First-principles data

Compound & Space group & Case & Functional & Result \\
\hline
MnP-type nickel monogermanide & - & (001) face, 8.6 Å slab & optB88-vdW & calculated band gap 0.00 eV \\
ordered SnSe0.25S0.75 & Pm-3m, #221 & - & PBEsol & volume 24.3 Å³/atom \\